compound	case	theory	remark	lower limit of log10 of the uptake rate on oxidised W over that on SiO2 (150 °C)	upper limit of log10 of the uptake rate on oxidised W over that on SiO2 (150 °C)
amorphous WO3 with 4.1 OH per nm² (a model of tungsten's native oxide) versus amorphous SiO2 with 4.1 OH per nm²	initial uptake of bis(acetylacetonato)dicarbonylruthenium with no inhibitor, precursor at 10 Pa	transition-state theory on rev-vdW-DF2//r2SCAN+rVV10 (no better than guessing on published processes)	this method missed its lab check on sticking probabilities; first steps on ideal surfaces, not a film's selectivity; one patch of a glass that a learned potential made; the limits are for a further step that takes 1 s or no time; the slab has a lower form; this approach missed its lab check on selectivity; uptake on SiO2 is rough; uptake on oxidised W may be too high	0.0	5.9